Simulation summary

We ran PBEsol on LaLu<sub>3</sub>S<sub>4</sub>F<sub>4</sub> (space group Imm2, #44) and found that its lowest optical phonon at the zone centre (negative if imaginary) is 60.71 cm⁻¹, its mean electronic relative permittivity is 6.007 and its long-wavelength refractive index (mean over directions) is 2.451.